{"formula": "hexagonal sodium barium oxide NaBa₃O", "sg": "P6₃/mmc, No. 194", "xc": "r²SCAN", "mass density [g/cm^3]": 3.58, "energy above the lowest-energy combination of other phases [meV atom⁻¹]": 92, "E_coh [eV/atom]": 3.06, "total DOS at the Fermi energy [per eV per atom]": 0.89}
{"formula": "trigonal potassium hexafluorotitanate", "sg": "P-3m1, No. 164", "xc": "r²SCAN+U+rVV10", "bulk modulus K [GPa]": 38}
{"formula": "PbAs2O6", "sg": "P-31m", "xc": "DD-r²SCANH with spin-orbit coupling", "offset of the lowest direct gap above the band gap computed with DD-r²SCANH [eV]": 0.37}
{"formula": "triclinic Na₂Cu₅Si₄O₁₄", "sg": "P-1, No. 2", "xc": "Boltzmann equation in r²SCAN+U", "off-diagonal share of the phonon thermal conductivity at room temperature in an r2SCAN+U BTE calculation [%]": 9.67, "mean phonon Γ/ω (r2SCAN+U, 300 K) [%]": 2.0}
{"formula": "monoclinic aluminum vanadium oxide Al₂VO₅", "sg": "C2/c, No. 15", "xc": "r²SCAN+U", "mass density [g/cm^3]": 4.18, "energy above the lowest-energy combination of other phases [meV atom⁻¹]": 35}
{"formula": "hexagonal chromium aluminum carbide Cr₃AlC₂", "sg": "P-6m2, No. 187", "xc": "r²SCAN", "net magnetization [μ_B/atom]": 0.93}
{"formula": "monoclinic La₂O₂(O₂)", "sg": "C2/m, No. 12", "xc": "r²SCANh", "remark": "without LO-TO splitting", "top zone-centre optical mode [cm-1]": 911}
{"formula": "rhombohedral zirconium tantalum carbide ZrTaC₂", "sg": "R-3m, No. 166", "xc": "the Boltzmann equation for a metal (r²SCAN, scaled by Ziman's formula, with PBEsol's spin-orbit correction)", "ρph(77 K) from Ziman's formula (r2SCAN, with any SOC correction) [micro-ohm cm]": 1.94}
{"formula": "CaAuIn2", "sg": "Cmcm", "xc": "the Boltzmann equation for a metal (r²SCAN, scaled by Ziman's formula, with PBEsol's spin-orbit correction)", "ρph(77 K) from Ziman's formula (r2SCAN, with any SOC correction) [micro-ohm cm]": 3.52}
{"formula": "hexagonal Sc₄SiN₃", "sg": "P6₃/mmc, No. 194", "xc": "r²SCAN, with independent particles", "extinction coefficient κ of the film at a wavelength of 365 nm": 1.47, "365 nm refractive index (RI) of the film": 2.27}
{"formula": "orthorhombic La-Mg-Ga compound LaMg₅Ga₂", "sg": "Immm, No. 71", "xc": "r²SCAN", "mass density [g/cm^3]": 3.60, "energy above the lowest-energy combination of other phases [meV atom⁻¹]": 29, "E_coh [eV/atom]": 2.57, "total DOS at the Fermi energy [per eV per atom]": 0.36}
{"formula": "hexagonal thallium scandium nitride TlSc₄N₃", "sg": "P6₃/mmc, No. 194", "xc": "Boltzmann equation in the hybrid HSE06", "remark": "without scattering by electrons; metallic, and in good metals electrons carry most of the heat; the lattice part leaves out scattering by electrons, so may be too high", "anisotropy factor κ_lat(max)/κ_lat(min) at room temperature from the BTE with the HSE06 hybrid functional": 2.82, "smallest eigenvalue of κ_lat (HSE06, phonon BTE, T = 300 K) [W m-1 K-1]": 7.71, "κl,avg (HSE06, T = 300 K) [W m-1 K-1]": 17.09}
{"formula": "MgHg2Te3", "sg": "Imm2", "case": "temperature: 300", "xc": "r²SCAN", "c-axis lattice thermal conductivity at room temperature from the Boltzmann transport equation with r2SCAN [W m-1 K-1]": 0.80}
{"formula": "monoclinic hafnium molybdenum carbide Hf₂Mo₂C₃", "sg": "C2/m, No. 12", "xc": "the Boltzmann equation for a metal (on r²SCAN's electron-phonon coupling, with PBEsol's spin-orbit correction)", "electron λ_mfp (300 K, r2SCAN, any SOC correction applied) [nm]": 5.9, "electron-phonon resistivity ρe-ph at room temperature [micro-ohm cm]": 28.46, "300 K resistivity of 8-nm-wide square nanowires from r2SCAN, corrected for spin-orbit interaction where applicable [micro-ohm cm]": 45.4, "electron transport relaxation time τtr at room temperature (Drude model, r2SCAN, incl. any SOC correction) [fs]": 10.1, "r2SCAN electrical resistivity anisotropy ratio (max/min, including any SOC correction)": 2.20, "minimum over directions of the phonon-limited resistivity ρ at room temperature (r2SCAN, with SOC correction if any) [micro-ohm cm]": 20.96}
{"formula": "cubic potassium hydride", "sg": "Fm-3m, No. 225", "xc": "r²SCAN", "phononic thermal conductivity κph parallel to the crystallographic a axis at room temperature from the BTE at the r2SCAN level [W m-1 K-1]": 7.88, "κph(300 K) parallel to b from the Peierls–Boltzmann equation at the r²SCAN level [W m-1 K-1]": 7.88, "c-axis lattice thermal conductivity at room temperature from the Boltzmann transport equation with r2SCAN [W m-1 K-1]": 7.88, "phonon mean free path at 50% cumulative lattice thermal conductivity at room temperature (BTE, r2SCAN) [nm]": 27.7, "directionally averaged lattice thermal conductivity κl at room temperature for a monoisotopic composition (Peierls–Boltzmann equation, r2SCAN) [W m-1 K-1]": 8.22, "r2SCAN BTE 4ph share of heat-carrying phonon scattering at room temperature [%]": 31.7}
{"formula": "cubic ordered Hf₀.₅Zr₀.₅Fe₂", "sg": "F-43m, No. 216", "xc": "r²SCAN", "bulk modulus K [GPa]": 144}